Computed values

r²SCAN+U run on trigonal Fe1 O6 Rh2 in #162 finished: Fe-3d N(E_F) per eV per Fe atom = 0.073, Rh-4d N(E_F) per eV per Rh atom = 0.79, O-2p N(E_F) per eV per O atom = 0.29
r2SCAN run on tetragonal Au1 Nb5 Ta4 in #123 finished: Ta-5d N(E_F) per eV per Ta atom = 0.85, Nb-4d N(E_F) per eV per Nb atom = 1.07, Au-5d N(E_F) per eV per Au atom = 0.19